single Zn atom adsorbed on Au(111) / r2SCAN+rVV10 / distance to the closest Au atom at the transition state for the easiest surface hop: 2.47 Å / z_TS − z_top(clean) for the lowest-barrier hop: 1.81 Å / Bader charge at the saddle point for the most favorable hop: 0.44 e / magnitude of the Hirshfeld atomic spin population N↑ − N↓ of the adatom at the easiest hop's saddle point: 0.00 μ_B